Calculated properties

Calculations on the reaction RuF* + H* → Ru* + HF* on Ru/Si-terminated CsCl-type RuSi(110) with r2SCAN+rVV10//rev-vdW-DF2 (remark: this method puts whole depositions too far uphill) yield a reaction energy relative to isolated adsorbed species, without coadsorbate interactions of 0.95 eV.
Calculations on the ring-opening step cyclo[C(CH$_{2}$CH$_{3}$)(O)CHCHCHCH]* -> CH$_{3}$CH$_{2}$C(O)CHCHCHCH* on the Ru(0001) surface with rev-vdW-DF2 (remark: not checked against measurements) yield a reaction energy relative to isolated adsorbed species, without coadsorbate interactions of -0.58 eV.
With RPBE//r2SCAN+rVV10, we obtain for the reaction benzaldehyde → C7H5O* + H* (by C-H scission) on pristine Mo(110) (1.12 nm² periodic slab model) (remark: not checked against measurements) a reaction energy before product desorption, relative to the separated reactants, with the surface annealed of -2.26 eV.
With RPBE//rev-vdW-DF2, we obtain for Al(acac)I* → Al(acac)* + I* on the Al/Ni-terminated NiAl(110) surface (acac: acetylacetonate) (remark: this method puts whole depositions too far uphill) a reaction energy relative to isolated adsorbed species, without coadsorbate interactions of -0.04 eV.
Calculations on Ti(CH$_{3}$)Cl$_{2}$(ads) + AlH$_{3}$Cl(ads) → TiH(CH$_{3}$)Cl$_{2}$(ads) + AlH$_{2}$Cl(ads) on Al-terminated γ-TiAl(110) with RPBE//rev-vdW-DF2 (remark: this method puts whole depositions too far uphill; may include the slab's own magnetism; a bond is so stretched that an adsorbate may be little more than its pieces) yield a reaction energy relative to isolated adsorbed species, without coadsorbate interactions of -0.21 eV.
Calculations on the bond scission of adsorbed Ti(C2H4)I3 that gives TiI3* and C2H4* on the Al-terminated (110) surface of Al3Ti with optB88-vdW//rev-vdW-DF2 (remark: this method puts whole depositions too far uphill) yield a reaction energy relative to isolated adsorbed species, without coadsorbate interactions of 0.23 eV.
Calculations on the etch step *WO2 + *O → WO3(g) (the W is an adatom, and takes O from the terrace) on W(110) with 8.0 O per nm² on its terrace (1.13 nm² cell) with RPBE//r2SCAN+rVV10 (remark: not checked against measurements) yield a ΔE$_{rxn}$ (to separated products) of 3.76 eV, a ΔE$_{rxn}$ before desorption of the products of 0.08 eV, a desorption energy of the volatile product of 3.68 eV, an E(adsorbed product, lowest form found) − E(reactant state) of -0.31 eV and an energy to desorb the gaseous product from its lowest-energy adsorbed form found of 4.07 eV.
With rev-vdW-DF2//r2SCAN+rVV10, we obtain for the reaction H(g) + H* → H2(g) (abstraction by a radical) at a surface In atom on H-covered InN(0001) (H on three top atoms in four, 1.30 nm² cell) (remark: not checked against measurements) an E$_{rxn}$ (separated products vs. separated reactants) of -2.36 eV, a reaction energy to the adsorbed product state, referenced to the separated reactants, before desorption of -2.47 eV and a desorption energy of the gas-phase product of 0.11 eV.